Simulation summary

Within r2SCAN+rVV10, an O atom (bonded to Ru; one of 2 alike) of intact adsorbed RuO4 on Si₀.₅Ge₀.₅(100) with Si–OH and Ge–H on every dimer, alternating sides along the dimer row (adsorbate coverage of 0.82 per nm²) (remark: one random arrangement of the alloy; at best metastable, as a reacted form is lower; a bond of the surface opens) is found to have a r(O-Ru) of 1.67 Å and a height h above the top non-H atom of the adsorbate-free slab of 2.8 Å.
Within rev-vdW-DF2, the cleavage of CH₃OH* into CH₃O* and H* on the (0001) face of ruthenium predosed with 3.1 Me-amd per square nanometre (1.59 nm² cell, Me-amd: N,N'-dimethylacetamidinate) is found to have an O-H separation at the saddle point for the dissociating bond of 1.38 Å, a ν‡ (magnitude of the imaginary frequency, fixed slab) of 1126 cm^-1, a net Bader charge on the adsorbate in the activated complex of -0.40 e and an E_ZPE(TS) − E_ZPE(IS) of -0.18 eV.
An O atom (bonded to 1 Ga and 2 Zn; 2.13 Å from the defect) at an O vacancy holding two H (charge +2; as one H on metal and a hydroxyl; the missing O was bonded to 2 Ga and 1 Zn; nearest metals Ga at 1.5 Å, Zn at 2.4 Å, Ga at 2.5 Å, Zn at 3.1 Å and Zn at 3.3 Å) in a-Ga-Zn-O (cation ratio Ga:Zn = 1:1) was studied in HSE06 on r2SCAN geometries (remark: such values missed their lab check; a learned potential made the glass), where its ¹⁷O quadrupolar coupling constant C_Q equals 4.29 MHz.
the gas-phase protolysis TiBr4 + CH3CH2OH → Ti(CH3CH2O)Br3 + HBr was studied in ωB97X-D3(BJ), where its reacting Ti-Br bond length in reactant 1 equals 2.30 Å, its Mayer bond order of the first reactant's reacting titanium–bromine bond equals 1.24, its Ti Hirshfeld charge (first reactant) equals 0.30 e, its length of the reacting H–O bond in the second reactant equals 0.96 Å and its H–O Mayer bond order in the second reactant (reacting bond) equals 0.98.
the intermediate in the aqueous oxidation of the Si-H bond of SiH2(SiH3)-H (a cluster model of silicon) by H2O2 with NH3 (3 further explicit waters, etchant at 1 mol/L, its parts already together, multistep oxidation; at this point: adduct) was studied in B3LYP-D4/C-PCM, where its internuclear distance of the scissile Si–H bond to the leaving group equals 1.498 Å, its Si–O distance to the incoming group equals 2.000 Å and its new bond–leaving group bond angle equals 80 °.
an Al vacancy near the interface of a SiO₂ layer on the polar faces of Al₀.₂₅Ga₀.₇₅N (3.9 Å into Al₀.₂₅Ga₀.₇₅N from interface 2, N-polarity (000-1) face of Al₀.₂₅Ga₀.₇₅N touching SiO₂, 4 bonds to N) was studied in r2SCAN meta-GGA (remark: one site in one model; a metastable level in HSE06; a broken-symmetry spin state; the same calculation in HSE06 missed its lab check), where its thermodynamic charge-state transition energy (+1/0) from the valence band top of Al₀.₂₅Ga₀.₇₅N equals 0.14 eV.
Within DFT (PBEsol), HfO₂:Gd (12.5 cat%) in the monoclinic P21/c phase with compensating V_O on 3.12% of sites (+2% biaxial strain relative to the polar phase's (001) plane, lowest-energy orientation for this phase, one Hf₂₈Gd₄O₆₂ SQS cell) (remark: not checked against measurements) is found to have an energy difference from the polar Pca2_1 film, E − E_film(Pca2_1) of -59.2 meV per formula unit.
The reaction Sr(CF3COO)2* → Sr vacancy + Sr(CF3COO)2(g) at a top Sr atom (originally bonded to 7 F) on (111) SrF₂ surface (cell area 1.29 nm²) was studied in r2SCAN+rVV10 (remark: not checked against measurements), where its E_des(etch product) equals 6.01 eV.
A lithium–scandium defect pair (Li_Ga–Sc_Ga) in wurtzite gallium nitride (P6₃mc) (charge -1, spin 1/2, about C1 symmetry, nucleus: Ga with 4 N at 1.92 to 1.95 Å, 1.95 Å from the atom with the most spin) was studied in PBEsol on HSE06 geometries (remark: the isotropic part lacks core polarization), where its ⁶⁹Ga isotropic hyperfine coupling equals -68.1 MHz and its axial hyperfine coupling constant b of ⁶⁹Ga (with A∥ = a + 2b) equals 2.55 MHz.
Within HSE06 hybrid DFT, a V_O–2F complex near the o-Hf₀.₅Zr₀.₅O₂(100)/a-SiO₂ interface (5.7 Å from interface 1 on the amorphous SiO₂ side) (remark: one site in one model; includes a wider rearrangement of the stack; not checked against measurements) is found to have a binding energy (positive if bound) relative to 2 free F atoms (Fermi level at the VBM of orthorhombic Hf0.5Zr0.5O2) of 4.94 eV and a binding energy (positive if bound) relative to 2 free F atoms (Fermi level at mid-gap of orthorhombic Hf0.5Zr0.5O2) of 10.51 eV.
the reaction CH3N(CH3)CH2CH2* → N(CH3)2* + C2H4* on Al-terminated Ni2Al3(10-11) was studied in optB88-vdW//rev-vdW-DF2 (remark: the same calculation in rev-vdW-DF2 missed its lab check), where its barrier height from the adsorbed reactant to the transition state equals 1.17 eV.
substitutional Pd at a top-layer Sc site of the Sc-terminated ScSi(010) surface (axis convention c < a < b) was studied in rev-vdW-DF2, where its Δz of Pd from the topmost clean-surface atoms (positive outward) equals -0.42 Å, its off-center displacement of Pd equals 0.42 Å, its shortest d(Pd–Si) equals 2.59 Å, its shortest d(Pd–Sc) equals 2.93 Å, its Bader effective charge of Pd equals -0.59 e and its largest shift in a host atom's position equals 0.06 Å.